| compound | space group | theory | remark | formation energy referenced to the Pm-3m phases of CsCaBr3 and CsCaCl3 [meV/atom] |
|---|---|---|---|---|
| CsCaBrCl2 | P4/mmm | DFT (LDA) | doubtful: the cell and its end members may not have kept one structure | 4.239 |
| Cs2Ca2Br5Cl | I4/mmm | DFT-r2SCAN | doubtful: it includes the strain energy of another functional's geometry | 1.805 |